Calculated properties

Compound; Theory; Energy from the start [eV]
Si: the Si(001) surface with 4 O added, structure 0f8189; PBEsol; -2.12